Computed values

When cesium on the rubidium site in orthorhombic cesium rubidium indium phosphide Cs2RbInP2 (Ibam) (under the most favorable growth conditions for the defect) is calculated with r²SCAN+rVV10 with HSE06 band edges, the defect formation energy at the valence band maximum (q = +2) is 0.96 eV, the defect formation energy at the valence band maximum (q = +1) is -0.03 eV and the defect formation energy at the valence band maximum (q = 0) is 0.05 eV.

We ran r²SCAN on the phosphorus–gallium complex (P_Si–Ga_Si) in quartz (silicon dioxide) (P3_221) and found that its transition level ε(+/0) measured from the VBM is -0.03 eV.

When interstitial O in ScAlO3 perovskite (Pnma) is calculated with r²SCAN with HSE06 band edges (remark: further charges may be stable), the PL band width W(300 K) for electron capture by the -1 state is 0.93 eV.

When the (001) surface of BaIn2Se4 (Fddd) (ending in half a plane of Ba over Se, from the bulk band edges) is calculated with r²SCAN+rVV10, the electron affinity χ is 2.3 eV.